First-principles data

ωB97X-D3(BJ) gives gaseous [(LiI)2]⁻ (doublet, rearranged, anion of: lithium iodide dimer) a minimum Hirshfeld atomic spin population ρs(I) of 0.00 and a maximum Hirshfeld spin population ρs(I) of 0.04.